DFT results

A Ga atom (bonded to 4 O; 3.75 Å from the defect) at interstitial H (charge -1; as H on metal; nearest metals Zn at 1.8 Å, In at 1.9 Å, Ga at 2.6 Å, Zn at 2.7 Å and Ga at 3.4 Å) in amorphous InGaZnO4 with a low mass density of 5.53 g cm⁻³ was studied in r²SCAN (remark: not checked against measurements; a learned potential made the glass; usually not the lowest form at this charge; without the cell's charged background, about 0.2 eV higher per unit of positive charge; with the core hole its sign may differ), where its initial-state Ga 1s core-level binding energy shift relative to the Ga average in the defect-free film equals -0.11 eV and its initial-state Ga 1s core-level binding energy shift relative to the same atom in the defect-free structure equals 0.03 eV.